First-principles data

compound & space group & system & functional & remark & result \\
\hline
C & Fd-3m & Ni on C's site, net spin 1 μB at charge +1 and 2 μB at charge 0 & r2SCAN & the spin is unsure; this method missed its lab check & trap level Et − Ev (+1/0) 1.11 eV; trap depth Ec − Et (+1/0) 3.25 eV \\
gaseous LaCl2(SMe) & - & name: dichloro(methanethiolato)lanthanum & B2GP-PLYP-D3(BJ)//ωB97X-D3(BJ) & not checked against measurements & ionization energy without geometry relaxation 9.17 eV; IP_ad (cation rearranges during geometry optimization) 8.28 eV; vertical EA 1.20 eV; adiabatic electron affinity 1.31 eV; anion vertical detachment energy 1.38 eV \\
ligand substitution reaction [In(NH3)(H2O)5]³⁺ + NH3 → [In(NH3)2(H2O)4]³⁺ + H2O in water & - & - & DLPNO-CCSD(T)/CBS//B3LYP-D4 plus ωB97M-V/SMD solvation with no outer waters & the same calculation in ωB97M-V/SMD missed its lab check; the method's mean absolute error on like measurements is 9.5 log units & log10 of the complex formation constant at 25 °C 6.2 \\
bare Cu(111) surface & - & reaction CF3COOH → O2CCF3* + H*, 0.88 nm² slab cell, gas phase at 10 Pa & transition-state theory on r²SCAN+rVV10 & this method missed its lab check on sticking probabilities & Arrhenius activation energy for reaction from the adsorbed state (250 °C) 0.33 eV; log10 of the frequency factor for reaction of the adsorbed molecule in s⁻¹ at 250 °C 13.0; log k (base 10, k in s⁻¹) for the surface reaction from the adsorbed state at 250 °C 9.8; log10 of the backward rate constant (s⁻¹) at 250 °C 2.8; log10 of the reactive sticking coefficient at 250 °C -2.1 \\
gaseous NbO(OMe)2⁻ & - & singlet, anion of: dimethoxooxoniobium & ωB97M-V//ωB97X-D3(BJ) & - & singlet-to-triplet electronic energy change 0.45 eV \\
Si–Si backbond rupture by HF2⁻ in an aqueous medium at a Si(100) site modeled as SiHF-Si on an edge of a Si10 cage with H termination & - & 3 additional explicit H₂O, etchant at 1 mol L⁻¹, associative reaction path & r²SCAN-D4/SMD//B3LYP-D4 & this method missed its lab check; B3LYP-D4 and ωB97M-V disagree, so the saddle may be misplaced & Gibbs energy of activation at 25 °C taken as the largest increase from the reactants or any preceding minimum 60.3 kJ mol⁻¹; log10 of the reaction rate per bond in 1/s from the Eyring equation at 25 °C with 1 M etchant 2.2 \\
W_2 cluster on β-Si3N4(10-10) with 4.5 NH2 and 4.5 NH groups per nm² & - & lowest total energy among the structures sampled, no cluster-surface reaction & HSE06+D3(BJ)//r²SCAN+rVV10 & the same calculation in r2SCAN+rVV10 missed its lab check; may include a change of the surface itself & binding energy per atom relative to free atoms (positive = bound) 3.09 eV \\
the gas-phase dissociation TaFCl3 → TaFCl2 + Cl & - & - & ωB97M-V//ωB97X-D3(BJ) & not checked against measurements; a ground state's spin is unsure; spin-contaminated & bond dissociation energy at 0 K 4.20 eV \\
*HCHO → *HCO + *H on CoSi2(111) (Si-terminated) & - & - & rev-vdW-DF2 & not checked against measurements & ΔrE for separately adsorbed species -0.05 eV \\
second transition state in the aqueous cleavage of the Si-Ge bond of Si(GeH3)(OH)2-GeH3 (a cluster model of SiGe) by HF2⁻ with NH4⁺ & - & 3 further explicit waters, etchant at 1 mol/L, its parts already together, associative path; at this point: Si-Ge breaks & B3LYP-D4/C-PCM & - & Si–Ge distance to the leaving group 3.041 Å; magnitude of the unstable-mode frequency 95 cm⁻¹ \\
TiN (titanium(III) nitride) & Fm-3m, no. 225 & vacancy-mediated Cu diffusion, replacing titanium, with a titanium-site vacancy as its partner & r2SCAN & - & q_Bader(Cu) at the transition state 0.66 e; magnetic moment of Cu at the transition state 0.0 μB; relaxation volume ΔV_rel at the transition state 3.3 Å3; shortest Cu-N interatomic distance at the saddle point 1.95 Å; shortest Cu-Ti interatomic distance at the saddle point 2.51 Å \\
adlayer of MoCp on Mo(110) & - & surface cell area 1.12 nm² & r²SCAN+rVV10//rev-vdW-DF2 & not checked against measurements; lies above a mixture of thinner and denser layers in rev-vdW-DF2 & adlayer formation energy per adsorbate at 1.8/nm², with bulk Mo, gaseous CH4 and gaseous H2 as reference states 5.01 eV \\
adsorbed Lu atom on Lu-terminated LuSi(010) (CrB structure) & - & non-reconstructed surface, lowest-γ termination & r2SCAN & not checked against measurements; uses lower magnetic states in which it wasn't relaxed; this ideal face wouldn't be stable in equilibrium & Vineyard attempt frequency along [001] 2.8 THz; magnitude of the imaginary mode frequency at the saddle point for the hop along [001] 0.7 THz \\
amorphous Ga-Zn mixed oxide with a molar Ga-to-Zn ratio of 1:5 & - & O atom (neighbours Zn at 1.81 Å (which has 3 O), Zn at 1.98 Å (4 O), Zn at 2.01 Å (4 O); 3.54 Å from the defect) at interstitial H (charge -1; as H on metal; nearest metals Zn at 1.6 Å, Zn at 1.8 Å, Zn at 2.6 Å, Ga at 2.9 Å and Zn at 3.2 Å) & r2SCAN & not checked against measurements; a learned potential made the glass; usually not the lowest form at this charge; without the cell's charged background, about 0.2 eV higher per unit of positive charge; with the core hole its sign may differ & initial-state O 1s core-level binding energy shift relative to the O average in the defect-free film -0.18 eV; O 1s binding energy shift in the initial-state approximation, relative to the same atom without the defect -0.46 eV \\
m-hafnium(IV) oxide & - & O vacancy paired with La replacing Hf (V(O)–La(Hf)), charge 0, spin 1/2, on the O site with 3 Hf at a mean 2.08 Å, about C1 symmetry, nucleus: Hf with 6 O at 2.06 to 2.17 Å, with the most spin & HSE06 & hardly checked against measurements for such a metal; the orbital term is left out, and may be large; the isotropic part lacks core polarization & smallest-magnitude principal value of the ¹⁷⁷Hf hyperfine tensor 146 MHz; ¹⁷⁷Hf HFC principal value Aii (second largest in magnitude) 152 MHz; largest-magnitude principal value of the ¹⁷⁷Hf hyperfine tensor 187 MHz \\
metal-to-metal interface of bcc W(110) with an interfacial H dose of 12.3 × 10¹⁴ at/cm² & - & bottom-to-top order, close-packed directions parallel & RPBE & the same calculation in r2SCAN missed its lab check; an idealized interface; a lower structure may exist & minimum work of separation 4.07 J m-2 \\
hcp Ru & P63/mmc & averaged over orientations, single crystal with fully diffuse surfaces & PBEsol + a Boltzmann size-effect model & not checked against measurements & square-wire resistivity at 295 K and 5 nm linewidth 15.7 μΩ-cm; square-wire resistivity at 295 K and 10 nm linewidth 10.8 μΩ-cm; square-wire resistivity at 295 K and 20 nm linewidth 8.33 μΩ-cm; square-wire resistivity at 295 K and 50 nm linewidth 6.88 μΩ-cm \\
pristine Ag(111) & - & ordered monolayer of the phosphonic acid C12H27O3P (R-PO(OH)2 → RPO3H* + ½ H2, R = dodecyl), 3.97 × 10¹⁴ molecules/cm², 2 per cell & rev-vdW-DF2 & - & number of gauche defects in the chains 0 per cell; average number of bonds to the surface 3 per molecule; mean O_ads–Ag_surf bond length 2.41 Å \\
the gas-phase dissociative ionization e⁻ + LaH(vinyl)2 → LaH(vinyl) + C2H3⁺ + 2 e⁻ & - & - & PBE0-D3(BJ)//ωB97X-D3(BJ) & not checked against measurements & thermochemical threshold at 0 K 11.94 eV \\
gaseous In(allyl)Me2 & - & - & PBE0-D3(BJ) & - & minimum In-C distance from the central atom to a ligand 2.158 Å; longest In-C bond length, centre to ligand 3.384 Å; IAO atomic charge at the In center 0.98 e; q_Bader(In), central atom 1.23 e \\
gas-phase ligand exchange SiH3N(CH3)2 + Al(C2H5)3 → SiH3CH2CH3 + Al(N(CH3)2)(C2H5)2 & - & - & ωB97X-D3(BJ) & - & reaction entropy change ΔS at 298 K and a pressure of 1 bar -3.8 J/(mol K); zero-point vibrational energy contribution to the heat of reaction 4.0 kJ mol⁻¹ \\
the aqueous equilibrium [Pt(OH)(H2O)3]⁺ ⇌ [Pt(OH)2(H2O)2] + H⁺ & - & - & r²SCAN-D4/SMD//B3LYP-D4 with no outer waters and a literature proton hydration energy & the same calculation in ωB97M-V/SMD missed its lab check; the method's mean absolute error on like measurements is 4.0 log units & dissociation constant (pKa, 25 °C) 1.5 \\
interstitial H in amorphous InGaZnO4 (cooled at 270 K/ps) & - & mean over sites & HISS & a learned potential made the glass; not checked against measurements; in r2SCAN it would probably ionise first at some sites & min. hopping barrier (single hop), H moving among metals, charge state -1 0.89 eV \\
gas-phase dissociative ionization e⁻ + AsH2Et → AsHEt + H⁺ + 2 e⁻ & - & - & r²SCAN-D4//ωB97X-D3(BJ) & not checked against measurements & thermochemical threshold at 0 K 16.64 eV \\
dimerized Si(100) (2×1) with a monolayer of H, one on each dimer atom & - & Ge atom (in Cl3Ge; bonded to 3 Cl, and to Si of the surface) of reacted GeCl4 (split into Cl3Ge (on Si) and Cl (on Si)), adsorbed at a surface density of 0.85 × 10¹⁴ per cm² & r²SCAN ΔSCF on r²SCAN+rVV10 geometries & not checked against measurements; a 3p hole stands in for the 3d one; other products may be lower & Ge 3d5/2 binding energy shift relative to Ge bonded to 4 Cl in gas-phase GeCl4 -3.42 eV; initial-state part of BE(Ge 3d5/2) − BE(3d5/2 of Ge bonded to 4 Cl in GeCl4 gas) -1.53 eV; final-state contribution to the Ge 3d5/2 core-level shift relative to Ge bonded to 4 Cl in gas-phase GeCl4 -1.89 eV \\
wurtzite AlN with Li on 16.7% of the cation sites and Ta on 16.7% of the cation sites & - & stress-free, one quasi-random Al32Li8Ta8N48 cell & LDA & - & static relative permittivity εr normal to c at constant strain 10.79; static k value along c at fixed strain 31.23 \\
otherwise H-covered Ge(001)-2×1 & - & band of the antisymmetric Si-H stretch of SiH3 bonded to Ge (4 modes per cell) at the reacting site after the step Si2H6(g) → SiH3* + SiH3* (at the two atoms of one dimer (bare Ge and bare Ge)), 2.6 nm² cell & r²SCAN+rVV10 & not checked against measurements; this method's intensities are noisy on Si and Ge, and weak ones by twofold or more; the product may have lower forms & integrated IR absorption intensity per cell, polarised along the surface normal 17 km/mol \\
amorphous In-Zn mixed oxide with a molar In-to-Zn ratio of 1:1 & - & O atom (neighbours Zn at 1.91 Å (which has 3 O), In at 2.24 Å (6 O), In at 2.26 Å (5 O), In at 2.43 Å (4 O); 2.39 Å from the defect) at an O vacancy (charge +1; the missing O was bonded to 1 In and 2 Zn; nearest metals Zn at 1.8 Å, In at 2.0 Å, Zn at 2.3 Å, Zn at 3.4 Å and Zn at 3.5 Å) & r2SCAN & not checked against measurements; a learned potential made the glass; this form is never the stable one in HSE06 & ¹⁷O isotropic hyperfine coupling constant -49.0 MHz; smallest-magnitude ¹⁷O A-tensor principal component -37.9 MHz; intermediate-magnitude principal value of the ¹⁷O hyperfine tensor -37.9 MHz; principal ¹⁷O HFCC (largest in magnitude) -71.1 MHz \\
amorphous multicomponent oxide with In, Ga and Zn cations in a mole ratio of 3:1:2 & - & Zn atom (bonded to 4 O and 1 H; to 4 O without the defect; 1.84 Å from the defect) at an O vacancy holding two H (charge 0; as two H on metals; the missing O was bonded to 2 In, 1 Ga and 1 Zn; nearest metals In at 2.1 Å, In at 2.1 Å, Ga at 2.3 Å, Zn at 2.8 Å and Ga at 3.3 Å) & r2SCAN & such values missed their lab check; a learned potential made the glass; includes a lasting rearrangement of the glass & ⁶⁷Zn quadrupole coupling C_Q (eQV_zz/h) -34.2 MHz; asymmetry parameter of the nuclear quadrupole interaction 0.68 \\
h-boron nitride & P6_3/mmc, no. 194 & interstitial H atom paired with the N vacancy (H(i)–V(N)), at the measured lattice, charge -1, spin 1/2, about Cs symmetry, nucleus: N with 3 B at 1.44 to 1.45 Å, 3.28 Å from the atom with the most spin, mean of 2 alike & r²SCAN on HSE06 geometries & in a test radical the isotropic part was over 25% off the all-electron value & a_iso(¹⁴N) 2.57 MHz; ¹⁴N dipolar HFCC A_dip (A∥ = A_iso + 2A_dip) 0.46 MHz \\
isolated neutral Sb–Xe atom pair & - & lowest state found, V(r)/(Z_1Z_2e²/4πε_0r) & scalar-relativistic r²SCAN & not checked against measurements & Coulomb screening factor for atoms 3.75 Å apart 5.44e-06; Coulomb screening factor for atoms 4 Å apart 1.64e-06 \\
amorphous Al2O3 surface bearing 7.2 OH groups per nm² & - & reaction O-H* + Ru(EtCp)(dmpd) → O-Ru(EtCp)* + Hdmpd (Ru(EtCp)(dmpd) = (2,4-dimethylpentadienyl)(ethylcyclopentadienyl)ruthenium), 1.11 nm² slab cell, gas phase at 10 Pa & transition-state theory on HSE06-D3(BJ)//r²SCAN+rVV10 & r2SCAN+rVV10 missed its lab check on sticking probabilities; crowded by its periodic images; one patch of a glass that a learned potential made; the slab has a lower form & log10(r_net / s⁻¹) per site at 150 °C, competing reactions neglected -5.4; log10(r_net / s⁻¹) per site at 250 °C, competing reactions neglected -4.2; log10(r_net / s⁻¹) per site at 350 °C, competing reactions neglected -3.9; log10(r_net / s⁻¹) per site at 450 °C, competing reactions neglected -3.7 \\